DFT results

Crystal	Symmetry	System	Theory	Plasma frequency ωp of the free electrons [eV]
ThCr2B6	Immm	-	r2SCAN, from the optical spectrum	3.45
MgGa2	P63/mmc	-	r2SCAN, from the optical spectrum	5.12
C14 Laves phase ScRe2	-	-	r2SCAN, from the optical spectrum	4.26
BaPtBi3	I4mm, #107	wavelength: 633, thickness: 10	PBEsol, from the optical spectrum	3.49
Li2AlSi3	P-4m2, #115	-	r2SCAN, from the optical spectrum	4.67
Lu2TlC	P63/mmc, #194	-	r2SCAN, from the optical spectrum	3.50
HfCuSi2	P4/nmm, #129	-	r2SCAN+rVV10, from the optical spectrum	4.57
Rb3Cl2	R-3m, #166	wavelength: 532, thickness: 10	r2SCAN, from the optical spectrum	1.93
PtInAl	Cmce	-	r2SCAN, from the optical spectrum	6.82
Na2InSn	P-3m1	-	r2SCAN+rVV10, from the optical spectrum	1.91
LiBi2O5	C2/c	-	r2SCAN, from the optical spectrum	2.09
Nb3Si2	P4/mbm	-	r2SCAN+rVV10, from the optical spectrum	4.10
K2IrSe6	R-3, #148	-	r2SCAN+rVV10, from the optical spectrum	1.48
CaIn2Te	I4/mmm, #139	wavelength: 633, thickness: 10	PBEsol, from the optical spectrum	5.89
LuZr3S6	C2/m, #12	wavelength: 633, thickness: 200	PBEsol, from the optical spectrum	3.97
Li4Zn3Ga	P-4m2	-	r2SCAN, from the optical spectrum	6.96
Au2Al	Pnma	-	r2SCAN, from the optical spectrum	6.04
ZrAlSb	Pnma, #62	wavelength: 633, thickness: 10	PBEsol, from the optical spectrum	2.12
HfRhGa	P-62m, #189	-	r2SCAN, from the optical spectrum	3.34
Zr3Si2	P4/mbm	wavelength: 633, thickness: 10	PBEsol, from the optical spectrum	3.73
LiAlB4	P6/mmm, #191	-	r2SCAN, from the optical spectrum	6.65
BaAg2Bi2	P21/m, #11	-	r2SCAN+rVV10, from the optical spectrum	3.82
Pt2PbSb	P-6m2, #187	-	r2SCAN, from the optical spectrum	6.30
ZrMoSb	I4/mmm, #139	-	r2SCAN, from the optical spectrum	2.44